Computed values

tetragonal MoAs (molybdenum monoarsenide) in P4/nmm (on the lattice of MoSi) was studied in HSE06, where its frequency of the lowest Γ-point optical mode (negative values denote imaginary frequencies) equals 170.6 cm⁻¹.
Within PET-OMat-S (machine-learned potential), tetragonal Be2SnGeAs4 in I-4 (-1% biaxial strain in the (001) plane) is found to have a frequency of the lowest Γ-point optical mode (negative values denote imaginary frequencies) of 85.06 cm⁻¹.
Within rVV10, hexagonal VSSe in P63mc is found to have a frequency of the lowest Γ-point optical mode (negative values denote imaginary frequencies) of 26.95 cm⁻¹.
monoclinic HfZr3Ga4 in Cm was studied in r²SCAN, where its frequency of the lowest Γ-point optical mode (negative values denote imaginary frequencies) equals 74.06 cm⁻¹.
Within r²SCAN, cubic Mn2FeIn in F-43m (remark: not the ground state) is found to have a frequency of the lowest Γ-point optical mode (negative values denote imaginary frequencies) of 143.4 cm⁻¹.
monoclinic NiBi2 in C2/m (+1.6% uniaxial strain along [001]) was studied in PET-OMat-S (machine-learned potential), where its frequency of the lowest Γ-point optical mode (negative values denote imaginary frequencies) equals 54.55 cm⁻¹.
Within HSE06, tetragonal Cu2Ag in P4/nmm is found to have a frequency of the lowest Γ-point optical mode (negative values denote imaginary frequencies) of 53.80 cm⁻¹.
orthorhombic FeNi4 in Immm (+3% biaxial strain in the (100) plane, other dimensions held) was studied in EAM (force field), where its frequency of the lowest Γ-point optical mode (negative values denote imaginary frequencies) equals 82.73 cm⁻¹.